r2SCAN run on MnCoRhSb (F-43m, No. 216) finished: nearest-neighbour Co–Sb distance = 2.67 Å, nearest-neighbour Mn–Co distance = 2.67 Å, nearest-neighbour Mn–Rh distance = 2.67 Å
r2SCAN+rVV10 run on C11H10O2 (P-1, No. 2) finished: nearest-neighbour C–H distance = 1.08 Å, nearest-neighbour C–O distance = 1.22 Å, dNN(C–C) = 1.35 Å
r2SCAN run on K5BiO5 (C2/c) finished: volume = 19.5 Å^3/atom
r2SCAN run on AgNbS2 (P6_3/mmc, No. 194) finished: orbital-resolved DOS at EF for Ag 4d (eV⁻¹ per Ag atom) = 0.006, orbital-resolved DOS at EF for Nb 4d (eV⁻¹ per Nb atom) = 0.23, orbital-resolved DOS at EF for S 3p (eV⁻¹ per S atom) = 0.023
r2SCAN run on Y2CoInC (P4/mmm, No. 123) finished: real permittivity ε′ at 633 nm = 0.86, Im(ε) at 633 nm = 19
r2SCAN run on Sc3Pd4Ga (P4/mmm, No. 123) finished: free-carrier plasma energy without interband screening = 5.27 eV, minimum unscreened ħω_p over polarizations = 5.03 eV, position of the lowest plasmon resonance = 12.19 eV, Q_LSP (−ε′/ε″) at 633 nm = 0.78, solar absorptance at zero transmittance = 38 %, fraction of daylight transmitted by a 10-nm-thick film = 54 %
r2SCAN run on MoAl2 (Cmcm) finished: Mo-site Vzz = -9.66 ×10²¹ V/m², asymmetry parameter of the electric field gradient at Mo = 0.68, magnitude of e²qQ/h at the Mo site = 5.14 MHz, highest nuclear quadrupole resonance frequency of molybdenum = 1.43 MHz
r2SCAN + SOC run on SrZn(SO4)2 (R-3, No. 148) finished: spin splitting of the valence band = 0.00 meV, valence-band spin-splitting coefficient α = 0.00 eV Å, energy separation of the spin-split conduction bands = 0.00 meV, conduction band spin splitting parameter αc = 0.00 eV Å
r2SCAN+rVV10 run on K3Hg2PaSe6 (C2/m, No. 12) finished: potassium 3p occupation number per atom = 6.0, occupied K 3p band center relative to the valence band maximum = -13.39 eV, mercury 5d occupation number per atom = 9.9, occupied Hg 5d band center relative to the valence band maximum = -6.24 eV, protactinium 6d occupation number per atom = 2.8, protactinium 5f occupation number per atom = 1.7
r2SCAN run on AgSn4(PO4)6 (P-1, No. 2) finished: hull distance = 16 meV atom⁻¹, E_coh = 5.07 eV/atom, ρ = 4.14 g/cm³, DFT+SOC formation energy = -2.086 eV/atom
r2SCAN run on KYBeF6 (P2_1/m, No. 11) finished: effective mass of electrons = 0.85 m_e
r2SCAN run on NaCuSe3 (C2/c, No. 15) finished: plasma frequency ωp = 3.33 eV, √⟨v_F²⟩ = 5.82 ×10⁵ m/s, ρ0 × λ = 28.1 ×10⁻¹⁶ Ω m², minimum plasma frequency = 1.61 eV, ωp,max = 5.02 eV, figure of merit ρλ along the optimal transport axis = 13.2 ×10⁻¹⁶ Ω m²
r2SCAN+rVV10 run on C5H5NCl2 (P2_1/m, No. 11) finished: avg. Bader charge (C) = 0.24 e, avg. Bader charge (H) = 0.23 e, avg. Bader charge (N) = -1.38 e, avg. Bader charge (Cl) = -0.48 e
r2SCAN+U+rVV10 run on CsMn2SnBr8 (P-3, No. 147) finished: avg. Bader charge (Cs) = 0.87 e, avg. Bader charge (Mn) = 1.30 e, avg. Bader charge (Sn) = 1.43 e, avg. Bader charge (Br) = -0.61 e
r2SCAN run on Heusler ScCo2Ga finished: gallium 4p occupation number per atom = 2.7, occupied Ga 4p band centre relative to EF = -2.89 eV
r2SCAN+rVV10 run on CsAg3Br6 (P1, No. 1) finished: volume = 29.5 Å^3/atom